DFT results

Within DFT-PBE, Hf4TeS3O20 [No. 6] is found to have an E_f of -2.18 eV atom⁻¹.
Si substituting for Sb in NaSnSb [P63mc] (1 in 8) was studied in DFT (r2SCAN), where its unit cell dimension a equals 4.320 Å, its unit cell dimension c equals 11.48 Å, its average distance from the dopant site to its 7 nearest neighbors equals 2.975 Å and its atomic volume change ΔΩ/Ω0 equals -2.797 %.
Within rev-vdW-DF2, 3R-NbS2 [R3m] is found to have an atomic volume of 19.5 Å³/atom.
Within DFT (LDA), the rock-salt LiI(110) surface (d_slab = 8.4 Å) is found to have an electron affinity of 2.45 eV. In experiments on LiI (Fm-3m), the electron affinity is 1.4 eV.
Within DFT (LDA), a 2D sheet of GaTeCl [No. 58] (2 layers thick) (remark: doubtful) is found to have an electron effective mass m* of 0.23 m₀.
Within WC, the Hf2TiC2O(110) surface [No. 139] (d_slab = 9.1 Å) (remark: doubtful: it includes the strain energy of another functional's geometry) is found to have a γ_surf of 1.63 J m-2.
Within PET-OMat-S (machine-learned potential), the (100) surface of MoNi3 [Pmmn] (8.3 Å film) is found to have a γ_surf of 2.36 J m-2.
Within PBE+D3(BJ), the Mn_Li defect in LiOH [No. 129] ((001)-oriented, in-plane biaxial strain of -1%, 1 of 8 sites doped) is found to have a unit cell dimension a of 3.471 Å, a unit cell dimension c of 4.137 Å, an average distance from the dopant site to its 4 nearest neighbors of 2.062 Å and an atomic volume change ΔΩ/Ω0 of 0.731 %.
BaSrCa2Ti4O12 [No. 139] was studied in DFT (r2SCAN) (remark: doubtful), where its harmonic mean of the directional hole effective masses equals 1.191 m₀.
SnSeS [No. 10] was studied in hybrid DFT (HSE06) (remark: doubtful: it includes the strain energy of another functional's geometry), where its excess enthalpy over a mechanical mixture of P-3m1 SnS2 and P-3m1 SnSe2 equals 6.170 meV/atom.
HfTiN2 (hafnium titanium nitride) [No. 59] was studied in DFT-PBEsol (remark: without LO-TO splitting), where its highest phonon wavenumber at q = 0 (without LO–TO splitting) equals 583 cm-1.
The Zn_Mn defect in Ti-Mn-Os compound Ti2MnOs [No. 225] (1 of 8 replaced) was studied in r2SCAN+rVV10 (remark: doubtful), where its total spin moment per cell equals 3.498 Bohr magnetons.
Within DFT (r2SCAN), a 2D sheet of TiAsI [No. 156] (1L) (remark: doubtful: it includes the strain energy of another functional's geometry) is found to have an E_f of -0.73 eV atom⁻¹.
Ni2ZnCu [Fm-3m] was studied in WC (remark: doubtful), where its mean density of states in a window of roughly ±0.2 eV centred on EF equals 0.280 states/eV per atom.
Within DFT-PBEsol, Ni4GeSi [No. 31] is found to have a mean density of states in a window of roughly ±0.4 eV centred on EF of 0.440 states/eV per atom.
Within DFT-PBEsol, the (101) face of SrCu2As2 (strontium copper arsenide) [No. 139] (d_slab = 3.9 Å) is found to have a mean distance to the closest neighbouring atom of 2.490 Å, a distance between the top and bottom atomic planes of the slab of 2.902 Å and a shortest interatomic distance of 2.346 Å.
InAlSe3 (indium aluminum selenide) [No. 155] was studied in PET-MAD-S 1.6 (machine-learned potential), where its E_f equals -0.76 eV atom⁻¹.
The (11-20) face of VC (vanadium carbide) [No. 187] (d_slab = 5.6 Å) was studied in DFT-PBEsol, where its calculated bandgap energy equals 0.00 eV. In the lab, bulk VC (NaCl type, Fm-3m) shows a band gap of 0 eV (a metal, no gap).
Within DFT (r2SCAN), the O_N defect (site 4 of 6) in Al3InB2N6 [No. 1] (5.56% O doping) is found to have a unit cell dimension a of 4.779 Å, a lattice constant b of 5.213 Å, a unit cell dimension c of 5.200 Å, an average distance from the dopant site to its 2 nearest neighbors of 1.649 Å and an atomic volume change ΔΩ/Ω0 of 0.568 %.
The neutral V_O defect (site 4 of 4) in HfTiO4 (hafnium titanium oxide) [No. 4] (24-atom host supercell, chemical potentials taken from the elemental phases) was studied in r2SCAN+rVV10 (remark: doubtful: it includes the strain energy of another functional's geometry), where its defect formation energy equals 5.69 eV.
Y3NbO7 (yttrium niobium oxide) [No. 63] was studied in DFT (r2SCAN) (remark: doubtful: it includes the strain energy of another functional's geometry), where its E_f equals -3.70 eV atom⁻¹.
Within DFT-PBEsol, the neutral V_Mg defect in LiMgN (lithium magnesium nitride) [No. 62] (cell size N_atoms = 24) is found to have a total spin moment per cell of 1.982 Bohr magnetons and a maximum local spin moment of 0.262 Bohr magnetons.
Within HSEsol, the marcasite-type RuSb2(010) surface (d_slab = 16.7 Å) (remark: doubtful: the step to a band edge, which was taken from another method's bands, may not hold here) is found to have an electron affinity of 4.79 eV.
Rh2O3(II)-type In2O3 was studied in BLYP (remark: doubtful: it includes the strain energy of another functional's geometry), where its E_f equals -1.44 eV atom⁻¹. Experimentally, In2O3 (Ia-3) has a formation enthalpy of -930.9 kJ/mol (298 K).